Computed values

[PET-OMAD-S (machine-learned potential)] Ti2VCN2 (space group #44): shear modulus (Hill average) = 168.6 GPa, Young's modulus (Hill average) = 419.1 GPa, Poisson's ratio (Hill average) = 0.243, longitudinal speed of sound in a polycrystal = 9.385 km/s, transverse speed of sound in a polycrystal = 5.468 km/s, elastic Debye temperature = 863.0 K